DFT results

amorphous InGaZnO4, O atom (neighbours Zn at 1.96 Å (which has 3 O), In at 2.02 Å (5 O), In at 2.18 Å (6 O); 3.08 Å from the defect) at an O vacancy holding one H (charge +1; as H on metal; the missing O was bonded to 1 In and 3 Zn; nearest metals Zn at 1.9 Å, Zn at 2.0 Å, In at 2.0 Å, Zn at 2.8 Å and Zn at 3.3 Å) by HSE06 ΔSCF on r2SCAN geometries (remark: not checked against measurements; a learned potential made the glass; includes a lasting rearrangement of the glass; without the cell's charged background, about 0.2 eV higher per unit of positive charge) -> core-level O 1s binding-energy shift (relative to its element's mean in the defect-free film) -0.35 eV